tetragonal (P42/nmc) HfO2 with Y on 12.5% of the cation sites and compensating vacancies on 3.12% of the O sites, with the dopants clustered on neighbouring sites, supercell of Hf28Y4O62, σij = 0 for all components
functional: HSE06 hybrid DFT
remark: not checked against measurements; the tetragonal cell is distorted, and is tetragonal only on average
smallest of the three pseudocubic lattice parameters: 5.093 Å
length of the middle pseudocubic axis: 5.116 Å
length of the longest pseudocubic cell edge: 5.186 Å

diamond cubic Si (space group Fd-3m), Bi on Si's site next to interstitial N, charge +1, Cs symmetry, local vibrational mode: the 3rd highest of 3, mostly of atoms other than the defect's N
functional: r2SCAN meta-GGA
vibrational frequency in the harmonic approximation: 540 cm^-1
harmonic vibrational frequency (64-site supercell, single k-point): 550 cm^-1

hexagonal Ru (space group P63/mmc), step edge parallel to [-12-10] between (10-10) terraces, one-layer step derived from non-reconstructed vicinal (30-31), 12.7 Å terraces capped by a narrowly spaced plane pair, second most energetically favorable edge termination at the PBEsol level, its lowest-coordination site being Ru with 6 nearest neighbors
functional: RPBE on rescaled PBEsol geometries
remark: the same calculation in r2SCAN+rVV10 missed its lab check
step energy per repeat unit along the edge: 597 meV
step line energy: 218.7 meV/Å

gaseous MoOF4, name: tetrafluorooxomolybdenum
functional: ωB97X-D3(BJ)
Hirshfeld charge of the molybdenum atom: 1.13 e
Hirshfeld charge of the oxygen atom: -0.24 e
partial charge per F atom (Hirshfeld): -0.22 e

*CHCHCHCHCO + *O → *CCHCHCHCO + *OH on Rh(111)
functional: harmonic transition-state theory on rev-vdW-DF2
remark: this method missed its lab check on barriers
log10 k_fwd (s⁻¹ per site, unit coverages) at 200 °C: -1.4
log10 k_fwd (s⁻¹ per site, unit coverages) at 300 °C: 1.2
log10 k_fwd (s⁻¹ per site, unit coverages) at 400 °C: 3.1
log10 kb (s⁻¹ per site, unit coverages) at 300 °C: 3.2

gas-phase dissociative ionization e⁻ + AsH(OMe) → As(OMe) + H⁺ + 2 e⁻
functional: B2GP-PLYP-D3(BJ)//ωB97X-D3(BJ)
remark: not checked against measurements
thermochemical onset at 0 K: 16.33 eV

P substituting for Co at the Σ9 (221)[1-10] symmetric tilt grain boundary in fluorite CoSi2, Γ = 1/1.27 atoms/nm²
functional: GGA-PBEsol
remark: not checked against measurements
free-surface minus interface segregation energy per solute atom (Rice-Wang, negative = embrittling), with the most stable site on either fracture surface: -1.68 eV

gaseous Hhfac⁺, doublet, cation of: hexafluoroacetylacetone (enol)
functional: ωB97X-D3(BJ)
shortest C–F bond length: 1.314 Å
longest C–F bond length: 1.332 Å
shortest C–C bond distance: 1.445 Å
maximum C-C bond length: 1.552 Å
shortest C–O bond length: 1.220 Å
longest C–O bond length: 1.259 Å